Simulation summary

Compound  Symmetry  System  Method  Result
Sr2MgGe2O7 melilite  -  Sr 3d core level, reference: strontium, in space group 225  DFT-r2SCAN  binding energy from the valence band top 131.09 eV; binding energy shift -3.11 eV; initial state part of the shift -5.25 eV; screening part of the shift 2.14 eV
ZrSnO3  R-3, No. 148  O 1s core level, reference: IrO2, in space group 136  DFT-r2SCAN  binding energy from the valence band top 529.50 eV; binding energy shift -0.50 eV; initial state part of the shift -1.83 eV; screening part of the shift 1.33 eV
antifluorite Mg2Ge  Fm-3m  Ge 3d core level, reference: germanium, in space group 227  DFT-r2SCAN  binding energy from the valence band top 28.35 eV; binding energy shift -1.01 eV; initial state part of the shift -1.19 eV; screening part of the shift 0.19 eV
Ag2GeO3  P2_12_12_1, No. 19  Ag 3d5/2 core level  DFT-HSE06  binding energy from the valence band top 364.53 eV
Ag2CdSiS4  Pmn21  Si 2p core level, reference: silicon, in space group 227  DFT-r2SCAN  binding energy from the valence band top 100.76 eV; binding energy shift 1.97 eV; initial state part of the shift 1.41 eV; screening part of the shift 0.56 eV
NbVO4  I4_1md, No. 109  Nb 3d5/2 core level  DFT-HSE06  binding energy from the valence band top 204.43 eV
theta-Al2O3  -  O 1s core level  DFT-HSE06  binding energy from the valence band top 527.62 eV
BaAl4O7  Pnma  O 1s core level  DFT-HSE06  binding energy from the valence band top 527.00 eV